Simulation summary

formula & space group & functional & result \\
\hline
Na₄LiCo₃O₈ (sodium lithium cobalt oxide) & C2/m, monoclinic & r²SCAN+U shifted to the HSE06 gap & n (λ = 589 nm, E at 18° to c) 2.23; refractive index at 589 nm for light polarized along b 2.67; real part of the refractive index at 589 nm with the electric field 15° off the a axis 2.86 \\
NdUBr₆ (neodymium uranium bromide) & Amm2, orthorhombic & r²SCAN+rVV10 shifted to the HSE06 gap & index of refraction along a at a wavelength of 589 nm 2.15; refractive index at 589 nm for light polarized along b 2.51; refractive index for 589 nm light polarised parallel to the c-axis 2.05 \\
Lu2MgWO6 & P1 & r²SCAN+U shifted to the HSE06 gap & refractive index at 589 nm in a direction 14° from the b axis 2.09; real part of the refractive index at 589 nm with the electric field 16° off the a axis 2.19; refractive index at 589 nm for light polarized nearly perpendicular to the ab plane 2.20 \\
NH4Cu(HSeO3)2Cl & Pnma & r²SCAN shifted to the HSE06 gap & index of refraction along a at a wavelength of 589 nm 1.80; refractive index at 589 nm for light polarized along b 1.71; refractive index for 589 nm light polarised parallel to the c-axis 1.75 \\
Sr₂MnMoO₆ (strontium manganese molybdenum oxide) & C2/c, monoclinic & r²SCAN+U shifted to the HSE06 gap & refractive index at 589 nm for light polarized along b 2.59; n (λ = 589 nm, E at 10° to c) 2.70; real part of the refractive index at 589 nm with the electric field 10° off the a axis 2.93 \\
Ba3PtO4 & I4/mmm & r²SCAN shifted to the HSE06 gap & refractive index for 589 nm light polarised normal to the c axis 2.32; refractive index for 589 nm light polarised parallel to the c-axis 2.17 \\
YCrO3 & Pnma & r²SCAN+U shifted to the HSE06 gap & index of refraction along a at a wavelength of 589 nm 2.15; refractive index at 589 nm for light polarized along b 2.12; refractive index for 589 nm light polarised parallel to the c-axis 2.14 \\
Na₃Ba₂EuBiSb₂ & Amm2, orthorhombic & r²SCAN+rVV10 shifted to the HSE06 gap & index of refraction along a at a wavelength of 589 nm 3.21; refractive index at 589 nm for light polarized along b 3.17; refractive index for 589 nm light polarised parallel to the c-axis 3.14 \\